First-principles data

DFT-PBE run on BaAg2Pb [R-3m], -2% uniaxial strain along [0001] finished: volume = 30.8 Å³ per atom
DFT (LDA) run on Pt4AgCuIn2 [P4/mmm], -4.5% uniaxial strain along [110] finished: lattice constant a = 3.945 Å, lattice constant c = 7.814 Å, density = 16.15 g/cm³, mean distance to the nearest neighbour = 2.722 Å, shortest distance from Pt to its first shell of neighbours = 2.722 Å, longest distance from Pt to its first shell of neighbours = 2.856 Å